DFT results

Crystal	System	Method	Remark	Segregation energy from a substitutional site in bulk Cu (negative if bound) [eV]
S segregated at the Σ5 (310)[001] symmetric tilt grain boundary in fcc Cu	most stable interstitial site that displaces no host atom, one solute atom per 0.81 nm²	DFT-r2SCAN	this method missed its lab check	-0.65
Sn at the coincidence interface of Cu(111) with two sheets of 2H-MoS2	substituting for Cu 3.1 Å from the interface plane, one solute atom per 1.04 nm², matched at 19:12 surface cells, rotated by 6.6°, MoS2 strained by -0.2% and -0.2%	r2SCAN+rVV10	not checked against measurements; an idealized interface, with no sites tried inside the MoS2	0.09